Simulation summary

Crystal & Symmetry & Method & Remark & Alloy formation enthalpy from the P2 parent compounds MgZnW$_{2}$O$_{8}$ and MgCdW$_{2}$O$_{8}$ [meV atom⁻¹] \\
\hline
Mg2ZnCdW4O16 & C2 & DFT (PBE) & doubtful: it includes the strain energy of another functional's geometry & 3.841 \\